Calculations on the (11-20) surface of PdGaO2 (R-3m) (5.9 Å film) with r2SCAN yield an electron affinity of 4.78 eV. Calculations on a (110)-oriented Fr2TlRhF6 surface (#225) (6.5-Å-thick slab) with r2SCAN yield an electron affinity of 2.53 eV. Calculations on a (110)-oriented Tl4ZrTe4 surface (#12) (4.0-Å-thick slab) with HISS+SOC yield an electron affinity of 3.34 eV. With N12-SX, we obtain for a (100)-oriented MgH2OCl2 surface (#62) (4.4-Å-thick slab) an electron affinity of 2.01 eV. With SCAN, we obtain for the (100) surface of RbNaS (P4/nmm) (7.0 Å film) an electron affinity of 1.66 eV. Calculations on a nanosheet of Zr4SnSe10 (#12) (1L nanosheet) with BEEF-vdW yield an electron affinity of 5.55 eV. With N12-SX, we obtain for a (10-11)-oriented strontium monoxide surface (#194) (14.9-Å-thick slab) an electron affinity of 1.99 eV. In the lab, SrO (Fm-3m) shows an electron affinity of 1 eV. With r2SCAN+D3(BJ), we obtain for a nanosheet of InSiTe3 (#162) (1L nanosheet) an electron affinity of 4.35 eV. With PBEsol, we obtain for a neutral Te antisite on the S site (TeS) in a sheet of InGaSTe (supercell size: 36 atoms) (remark: doubtful) an electron affinity of 4.27 eV. Calculations on the (010) surface of Mg3SeTe2 (Cc) (13.3 Å film) with HSEsol yield an electron affinity of 3.18 eV. With HSE06+D3(BJ), we obtain for a nanosheet of SbSeO (#5) (4 ML) an electron affinity of 3.59 eV. Calculations on a (110)-oriented NaCNS surface (#62) (9.6-Å-thick slab) with r2SCAN yield an electron affinity of 1.58 eV. Calculations on a (100)-oriented In4AlP4As surface (#119) (8.3-Å-thick slab) with HSE03 yield an electron affinity of 3.87 eV. With r2SCAN, we obtain for a (11-20)-oriented PdPbF6 surface (#166) (3.7-Å-thick slab) an electron affinity of 6.55 eV. Calculations on the (001) surface of FeSeS (P213) (11.0 Å film) with HSE12 yield an electron affinity of 3.27 eV. With HSE06+D3(BJ), we obtain for a sheet of GaS (C2/m) (2 layers) an electron affinity of 3.29 eV. With rVV10, we obtain for a nanosheet of SbSe2 (#12) (2 ML) an electron affinity of 4.27 eV. Calculations on the (100) surface of KMnCl3 (P4/mbm) (3.4 Å film) with PBEsol (remark: not the ground state) yield an electron affinity of 3.72 eV. Calculations on the (010) surface of CsSnF2Br (Cm) (7.1 Å film) with HSE06 yield an electron affinity of 2.11 eV. Calculations on the (100) surface of PdAgO2 (C2/m) (17.2 Å film) with PBEsol yield an electron affinity of 4.19 eV. With r2SCAN+D4, we obtain for a (100)-oriented Cd4ZnTe5 surface (#82) (10.1-Å-thick slab) an electron affinity of 3.94 eV. With r2SCAN, we obtain for a (010)-oriented CsRbAuP surface (#40) (19.0-Å-thick slab) an electron affinity of 1.93 eV. Calculations on the (010) surface of Cs2PbSn2Te4 (C2/m) (6.6 Å film) with HSE06 yield an electron affinity of 2.86 eV. With r2SCAN, we obtain for a (11-20)-oriented NaInSe2 surface (#166) (4.0-Å-thick slab) an electron affinity of 3.14 eV.